First-principles data

C3GeSn4 [#156], uniaxial strain ∥ [0001]: -1.5% by rev-vdW-DF2 → average volume per atom 19 Å^3/atom